DFT results

N on O's site near the interface of amorphous Al2O3 on amorphous InGa3Zn2O8, 6.3 Å into the amorphous InGa3Zn2O8 from interface 1, at a site bonded to 1 Ga + 2 In + 1 Zn | TASK (remark: one site in one model; a metastable level in HSE06; includes a wider rearrangement of the stack; a lower state of another sort isn't counted; not converged with the cell's size; an unsure charge correction; the same calculation in HSE06 missed its lab check) | transition level above valence band of amorphous InGa3Zn2O8 (+5/+4): 1.12 eV | transition level above valence band of amorphous InGa3Zn2O8 (+4/+3): 1.58 eV